Computed values

| Compound | Space group | System | Theory | Result |
|---|---|---|---|---|
| ordered YTe0.5Se0.5 | P63/mmc | (11-20) surface, 4.1 Å thick layer | DFT-PBEsol | ⟨dNN⟩ 2.805 Å; z_max − z_min of the slab's atomic positions 3.287 Å; minimum interatomic distance 2.745 Å |
| SnHgAg2S3Te | Cm | (010) surface, 12.3 Å thick layer | DFT-HSE06 | ⟨dNN⟩ 2.480 Å; z_max − z_min of the slab's atomic positions 12.31 Å; minimum interatomic distance 2.341 Å |
| Zr3TaC2N2 | R-3m | (11-20) surface, 4.8 Å film | DFT-r2SCAN | ⟨dNN⟩ 2.197 Å; z_max − z_min of the slab's atomic positions 3.245 Å; minimum interatomic distance 2.120 Å |
| NiPdSb | F-43m | (110) surface, 6.2 Å thick layer | DFT-r2SCAN | ⟨dNN⟩ 2.511 Å; z_max − z_min of the slab's atomic positions 4.080 Å; minimum interatomic distance 2.499 Å |
| Zn3Zr2 | Fdd2 | (100) surface, 6.9 Å thick layer | DFT-r2SCAN | ⟨dNN⟩ 2.644 Å; z_max − z_min of the slab's atomic positions 5.819 Å; minimum interatomic distance 2.463 Å |
| WIrCo2 | - | (010) film, about 9 Å thick ({10-10} on the underlying hexagonal axes), with Ru for the outermost Ir | DFT-PBEsol | ⟨dNN⟩ 2.464 Å; distance between the outermost atomic planes 7.269 Å; first-neighbor distance from a substitutional site to the film's host atoms 2.497 Å |
| In5PAs3Sb | Imm2 | (100) surface, 8.7 Å thick layer | DFT-r2SCAN | ⟨dNN⟩ 2.624 Å; z_max − z_min of the slab's atomic positions 7.313 Å; minimum interatomic distance 2.528 Å |
| MnLaSi | P4/nmm | (100) surface, 4.0 Å thick layer | DFT-PBEsol | ⟨dNN⟩ 2.511 Å; z_max − z_min of the slab's atomic positions 2.238 Å; minimum interatomic distance 2.362 Å |
| Y2AuP2O | C2/m | (110) surface, 3.8 Å film | DFT-r2SCAN | ⟨dNN⟩ 2.191 Å; z_max − z_min of the slab's atomic positions 3.990 Å; minimum interatomic distance 2.064 Å |
| Ru2MgGe2 | I4/mmm | (100) surface, 6.3 Å thick layer | DFT-r2SCAN | ⟨dNN⟩ 2.515 Å; z_max − z_min of the slab's atomic positions 4.432 Å; minimum interatomic distance 2.346 Å |
| Mn2La2CGe2 | C2/m | (010) surface, 8.2 Å thick layer | DFT-PBEsol | ⟨dNN⟩ 2.204 Å; z_max − z_min of the slab's atomic positions 6.029 Å; minimum interatomic distance 1.806 Å |
| TlF | - | slab cut parallel to the (010) plane, around 9 angstroms thick, outermost thallium swapped out for potassium | DFT-PBEsol | ⟨dNN⟩ 2.472 Å; distance between the outermost atomic planes 6.689 Å; first-neighbor distance from a substitutional site to the film's host atoms 2.462 Å |
| SnNa4Se4 | P-421c | (001) surface, 10.9 Å thick layer | DFT-PBEsol | ⟨dNN⟩ 2.700 Å; z_max − z_min of the slab's atomic positions 10.01 Å; minimum interatomic distance 2.520 Å |
| SnHfSSe3 | Pm | 2D sheet, 1 layer thick | r²SCAN+D3(BJ) | ⟨dNN⟩ 2.616 Å; distance between the outermost atomic planes 3.143 Å; lattice constant a 3.741 Å; b-axis lattice constant 6.604 Å |
| Al6CuLa2Si4 | R-3m | (10-11) surface, 7.2 Å thick layer | DFT-r2SCAN | ⟨dNN⟩ 2.528 Å; z_max − z_min of the slab's atomic positions 6.361 Å; minimum interatomic distance 2.400 Å |
| W2TaHfSi2 | Fmm2 | (110) surface, 4.4 Å thick layer | DFT-r2SCAN | ⟨dNN⟩ 2.538 Å; z_max − z_min of the slab's atomic positions 2.600 Å; minimum interatomic distance 2.511 Å |